[optB88-vdW on rev-vdW-DF2 geometries] bare Ir(111), ordered monolayer of the thiol C12H10S (R-SH → RS* + ½ H2, R = biphenyl-4-yl), 5.24 molecules per nm², 2 per cell (remark: not checked against measurements; noisy by about 0.05 eV): work function of the uncoated surface = 5.77 eV
[r2SCAN on HSE06 geometries] tetragonal SrTiO3 (I4/mcm), Rh on Ti's site, charge +1, spin 1, about C1 symmetry, nucleus: Ti with 6 O at 1.85 to 2.14 Å, 3.99 Å from the atom with the most spin, mean of 2 alike (remark: not checked against measurements; some of the distortion may be the host's own): quadrupole coupling eQVzz/h of ⁴⁷Ti = 21.4 MHz
[r²SCAN] molybdenum-doped P6₃mc ZnO with 1.39% substitution on the zinc sublattice (5.9×10²⁰ dopant atoms/cm³), periodic array of neutral dopants, at the undoped r2SCAN lattice, site symmetry 3m, no spin-orbit coupling (remark: not checked against measurements; one dopant per cell can't show mixed charge states): number of free electrons per dopant = 2
[DD-PBE0 on HSE06 geometries] 4H-carborundum, Al_Si–B_Si, 4H polytype, charge -1, spin 1/2, on the hexagonal site of Si and the quasi-cubic site of Si, about Cs symmetry, nucleus: Si with 4 C at 1.85 to 1.90 Å, 1.86 Å from the atom with the most spin, mean of 2 alike: net spin on the atom (in its Voronoi cell) = 0.007 electrons
[GGA-PBEsol] 4-atom Cu cluster on the clean buckled-dimer Si(100)-p(2×2) surface, lowest form found, unreacted with the surface (remark: the same calculation in r2SCAN+rVV10 missed its lab check; may include a change of the surface itself; an atom lies within the surface; includes the cost of raising sunken adatoms to the surface; the intact adatom is only metastable): binding energy per atom against isolated adatoms (positive if bound) = -0.23 eV, energy to detach one atom as an isolated adatom = -0.17 eV
[GGA-PBEsol] NH2/NH-terminated β-Si3N4(0001) (6.0 NH2 nm⁻², 6.0 NH nm⁻²), band of the C-O stretch of CO bonded to Ru (the lower in wavenumber of 2 such; one mode per cell) at the reacting site after the step Ru(chd)(CO)3 → Ru(chd)(CO)2* + CO (chd = 1,3-cyclohexadiene), 1.5 nm² cell (remark: such values missed their lab check in r2SCAN+rVV10; the product may have lower forms): harmonic wavenumber = 1908 cm-1
[HSE06 on r2SCAN geometries] amorphous oxide of In and Ga in the atomic ratio 1:1, O atom (bonded to 3 Ga; 3.60 Å from the defect) at an O vacancy (charge +2; the missing O was bonded to 2 In and 2 Ga; nearest metals Ga at 2.0 Å, Ga at 2.1 Å, In at 2.4 Å, In at 2.5 Å and Ga at 3.2 Å) (remark: such values missed their lab check; a learned potential made the glass): quadrupole coupling C_Q of ¹⁷O = 6.20 MHz
[HSE] bixbyite diindium trioxide, Se_O, charge +1, spin 1/2, about C1 symmetry, nucleus: O with 4 In at 2.22 to 2.49 Å and 1 Se at 2.36 Å, 2.36 Å from the atom with the most spin (remark: this charge is never the stable one): principal ¹⁷O hyperfine value (smallest in size) = -55.8 MHz, principal ¹⁷O hyperfine value (middle in size) = -56.2 MHz, principal ¹⁷O hyperfine value (largest in size) = -229 MHz, core-polarization part of the isotropic ¹⁷O hyperfine coupling = 50.4 MHz
[HSE] zinc monoxide (ZnO), Ir_Zn, in its lowest form at each charge (remark: not checked against measurements): lowest principal value of the elastic dipole (positive if it expands the crystal) (charge +1, Fermi level at the valence band top) = 4.2 eV, middle principal value of the elastic dipole (positive if it expands the crystal) (charge +1, Fermi level at the valence band top) = 8.8 eV, highest principal value of the elastic dipole (positive if it expands the crystal) (charge +1, Fermi level at the valence band top) = 12.4 eV
[harmonic transition-state theory on rev-vdW-DF2] reaction Cu(hfac)(vtms)* → Cu(hfac)* + vtms* on Al-terminated θ-CuAl2(001) precovered with 5.5 C2H5 per nm², 1.83 nm² cell, hfac: hexafluoroacetylacetonate, vtms: vinyltrimethylsilane, SiC5H12 (remark: this method missed its lab check on clean surfaces' barriers; the surface itself rearranges; no saddle was found on the path; may be too fast, as any rise to the separated fragments isn't counted): log10 of the reaction probability per collision from the gas (300 °C, if the layer doesn't block it) = -7.6
[HSE] α-quartz silicon(IV) oxide (P3_221), Zr_Si–K_i, charge 0, spin 1/2, about C1 symmetry, nucleus: Zr with 4 O at 1.98 to 2.03 Å, part of the defect and with the most spin (remark: not checked against measurements; this charge is never the stable one): quadrupole coupling eQVzz/h of ⁹¹Zr = -63.8 MHz, field-gradient asymmetry η = 0.71
[r²SCAN] Si on Ga's site with added H near the interface of Al2O3 on cation-terminated In0.5Ga0.5As(001), 3.7 Å into the In0.5Ga0.5As from interface 1, the upper cation-terminated (001) face of In0.5Ga0.5As against Al2O3 (remark: one site in one model; one charge is only metastable; the passivant doesn't stay bonded at the defect; includes a wider rearrangement of the stack; the same calculation in HSE06 missed its lab check): transition level above valence band of In0.5Ga0.5As (+2/+1) = 0.67 eV
[TASK on r2SCAN geometries] InAlP2:S (space group P-4m2) with S substituting 3.12% of P, [S_P] = 6.8×10²⁰ cm⁻³, ordered alloy, periodic array of neutral dopants, at the undoped r2SCAN lattice, no spin-orbit coupling (remark: not checked against measurements): shift on doping of the lowest level into which the conduction band edge splits = -0.141 eV, spectral weight of the lowest level into which the conduction band edge splits = 44 %, shift on doping of the second-lowest level into which the conduction band edge splits = 0.006 eV, spectral weight of the second-lowest level into which the conduction band edge splits = 50 %
[optB88-vdW//rev-vdW-DF2] SiH3CH3* → CH3* + SiH3* step on a mixed Co/Si-terminated CoSi(100) slab carrying 3.4 co-adsorbed CH2CHCH2 per nm², 1.17 nm² cell (remark: the same calculation in rev-vdW-DF2 missed its lab check on clean surfaces' barriers; the layer rearranges into a higher form than its reference, and a lower one may exist): activation barrier from the adsorbed reactant = 1.20 eV, reverse activation barrier from the separately adsorbed products = 0.85 eV, energy of the transition state relative to the gas-phase reactant = 0.54 eV
[HSE06 on r2SCAN geometries] amorphous oxide of In and Ga in the atomic ratio 3:1, Ga atom (bonded to 5 O at 1.95 to 2.04 Å), defect-free, quenched sample 5 (remark: such values missed their lab check; a learned potential made the glass): quadrupole coupling C_Q of ⁷¹Ga = 15.9 MHz
[PBE0-D3(BJ)//ωB97X-D3(BJ)] gas-phase dissociation CrCp(CO)(NO) → Cr(CO)(NO) + Cp (remark: not checked against measurements): bond dissociation energy at 0 K = 3.60 eV
[r²SCAN] polar orthorhombic hafnium(IV) oxide (Pca2_1), Mg_Hf–Si_Hf, charge -2, C1 symmetry, atom: the defect's Si, with 5 O as neighbours (remark: the structure may be metastable in r2SCAN): single-atom (Einstein) wavenumber (stiffest axis, with all other atoms held) = 581 cm-1, single-atom (Einstein) wavenumber (middle axis, with all other atoms held) = 483 cm-1, single-atom (Einstein) wavenumber (softest axis, with all other atoms held) = 449 cm-1
[PBEsol ΔSCF on r2SCAN+rVV10 geometries] bare cubic TaN(100), distorted, C atom (bonded to 3 H and N; one of 10 alike) of intact adsorbed Ta(NMe2)5, coverage 0.65 per nm² (remark: its lab check passed, but had no case like this; the thin slab distorts; the surface is metastable, as it has a lower form; partly dissociated, with a bond stretched by over 18%; the slab is probably too thin, so it may be 0.4 eV off): core-level C 1s binding energy (from the Fermi level, calibrated to one measured line) = 285.91 eV
[PBEsol + non-self-consistent spin-orbit coupling on rescaled r2SCAN geometries] TaSi2 (P6222), free-standing 1.61 nm thick (10-10) film, 23 atomic layers, both faces Si-terminated and cut 0.66 Å above the next Si layer: density of states at the Fermi level = 0.448 states/(eV atom)
[r2SCAN with HSE06 band edges] cubic scandium sesquioxide (Ia-3), Fe_Sc, on the 8a site with 6 O neighbours at a mean 2.12 Å, in the growth that favours it most, with chemical potentials relative to the elements of -2.59 eV for Fe and -8.01 eV for Sc (remark: not checked against measurements): formation energy with Fermi level at valence band top (charge +2) = -2.24 eV, formation energy with Fermi level at valence band top (charge +1) = -1.01 eV, formation energy with Fermi level at valence band top (charge 0) = 0.41 eV, formation energy with Fermi level at valence band top (charge -1) = 4.05 eV, formation energy with Fermi level in mid gap = 0.41 eV
[rev-vdW-DF2] adsorbate-free Ru(0001), band of the skeletal bend at C bonded to O and Ru (mixed with the skeletal bend at Ru bonded to C and 9 Ru; 2 modes per cell) at the reacting site after the step Ni(CO)4 → Ni(CO)3* + CO*, 1.0 nm² cell (remark: not checked against measurements; the product may have lower forms): infrared intensity (per cell, field normal to the surface) = 0.0 km/mol
[r²SCAN] argutite (germanium(IV) oxide), N_O, net spin 1 μB at charge +4 and 0 μB at charge +3, in a metastable form at charge +3 (remark: it has rearranged away from the named sites; the same atoms are lower as another defect; one charge is never the lowest (negative U); one charge would lose its carrier to a band; such energies were too low in their lab check): vertical emission energy if radiative (electron capture at charge +4) = 1.13 eV, vertical photoionization energy (hole release from charge +4) = 1.37 eV
[ωB97X-D3(BJ)] gas-phase ligand exchange Ir(hfac)(CO)2 + Zn(C2H5)2 → Ir(C2H5)(CO)2 + Zn(C2H5)(hfac), hfac: hexafluoroacetylacetonate: Ir-C distance (new bond in the first product) = 2.08 Å, Ir-C Mayer bond order (new bond in the first product) = 0.79, Hirshfeld charge on the Ir in the first product = -0.02 e, Zn-O distance (new bond in the second product) = 1.98 Å, Zn-O Mayer bond order (new bond in the second product) = 0.92, Hirshfeld charge on the Zn in the second product = 0.54 e
[r2SCAN ΔSCF on HSE06 geometries] amorphous HfO2 on amorphous In3GaZn2O8, Hf atom (bonded to 7 O at 2.05 to 2.63 Å; 3.5 Å from the defect's centre; 2.4 Å into the amorphous HfO2 from the interface) at an O vacancy (charge +2; 0.4 Å into the amorphous HfO2 from the interface) in a stack (remark: atoms' shifts narrowly missed their lab check; one small model of the interface; includes a wider rearrangement of the stack; atoms move off their sites; the frozen core made Hf's shifts 21% too large in test molecules): core-level Hf 4f binding-energy shift (relative to the mean line inside the amorphous HfO2 without the defect) = 0.70 eV